Computed values

According to rev-vdW-DF2, a freestanding sheet of orthorhombic WSSe in Pnma (2 layers) has an electron affinity of 3.9 eV.
At the MGGAC level, the (100) surface of orthorhombic Ga3NPAs in Imm2 (7.4 Å film) shows an electron affinity of 4.6 eV.
At the HSEsol level, the (100) surface of tetragonal NaAcPb2S4 in I4/mmm (8.9 Å film) shows an electron affinity of 3.1 eV.
At the HISS level, the (001) surface of monoclinic Bi2SO6 in C2/c (7.8 Å film) shows an electron affinity of 2.2 eV.
According to r²SCAN, the (100) surface of Rb2CaCl2I2 in I4/mmm (13.3 Å film) has an electron affinity of 1.2 eV.
At the r²SCAN+rVV10 level, the (010) surface of monoclinic K2S2O5 in P2_1/m (9.2 Å film) shows an electron affinity of 2.3 eV.
According to HISS, the (100) surface of monoclinic Ag2Ga2SSe3 in C2 (10.9 Å film) has an electron affinity of 4.4 eV.
According to r²SCAN+D3(BJ), the (100) surface of orthorhombic HfSi2C3 in Imm2 (9.6 Å film) has an electron affinity of 3.2 eV.
At the PBEsol+D3(BJ) level, the (100) surface of orthorhombic InGa2As2Sb in Imm2 (6.3 Å film) shows an electron affinity of 4.6 eV.
According to LAK, the (010) surface of GaAl4P4As in Cm (5.8 Å film) has an electron affinity of 4.9 eV.
According to DFT-LDA, the (110) surface of chalcopyrite CdSnSb2 (18.4 Å film) has an electron affinity of 4.5 eV.
At the PBEsol+D3(BJ) level, the (001) surface of common salt (14.0 Å film) shows an electron affinity of 1.6 eV. Experiment gives NaCl (Fm-3m) an electron affinity of 0.5 eV.
At the GGA-PBEsol level, the (010) surface of monoclinic MgCdZn2Se4 in Cm (8.2 Å film) shows an electron affinity of 3.9 eV.
According to HSE03+SOC, the (010) surface of orthorhombic ScTaCo2Bi2 in Pmn2_1 (8.6 Å film) has an electron affinity of 3.9 eV.
According to r²SCAN+D3(BJ), the (100) surface of monoclinic dimagnesium tricarbide in C2/m (18.6 Å film) has an electron affinity of 3.0 eV.
According to HISS, the (110) surface of tetragonal K2NiO2 in I4/mmm (11.1 Å film) has an electron affinity of 0.9 eV.
At the SCAN level, the (110) surface of antifluorite dilithium oxide (4.9 Å film) shows an electron affinity of 1.5 eV.
According to GGA-PBEsol, the (11-20) surface of hexagonal InScO3 in P6_3/mmc (3.4 Å film) has an electron affinity of 3.4 eV.
According to HSE03, the (010) surface of monoclinic ZrVS4 in Pc (12.0 Å film) (remark: doubtful) has an electron affinity of 5.8 eV.
At the GGA-PBEsol level, a neutral nitrogen-on-carbon antisite defect (N_C) (next to 1 H) in a sheet of CuC3NH4I (40-atom cell) (remark: doubtful) shows an electron affinity of 3.4 eV.
At the r²SCAN level, a freestanding sheet of CaMgSbI shows an electron affinity of 3.5 eV.
According to r²SCAN+D3(BJ)-ATM+SOC, the (11-20) surface of rhombohedral Sc2In3N5 in R3m (7.0 Å film) has an electron affinity of 3.4 eV.
According to r²SCAN+D3(BJ), the (101) surface of tetragonal Cs3Au2Br in P4/mmm (8.0 Å film) has an electron affinity of 1.5 eV.
At the HSEsol level, the (010) surface of monoclinic K2PbSeTe in P2_1/m (9.0 Å film) shows an electron affinity of 1.8 eV.